First-principles data

According to DFT (r2SCAN), oxygen interstitial at the 30° Shockley partial in C (carbon) (space group Fd-3m, cubic) (Burgers vector 1/6⟨112⟩, line along ⟨110⟩, glide plane (111), core structure: glide set, with its core atoms paired along the line, one defect per 10.1 Å of line) has a shortest interatomic distance to O at the core in charge state 0 of 1.32 Å, a q_Löwdin(O) at the dislocation core, defect charge q = 0 of -0.31 e, a distance r from the core center, most stable site, charge state 0 of 1.1 Å and a ΔV/V (Voronoi) of its most favorable site in the clean core (q = 0) of 7.1 %.